Simulation summary

Crystal; Symmetry; Functional; Mass density [g/cm^3]; Decomposition energy ΔEd (compound minus competing phases) [meV per atom]; measured
Li2Ni2Mo3O12; Pnma; r2SCAN+U; 4.42; -6; density 4.36 g/cm³ (single crystal)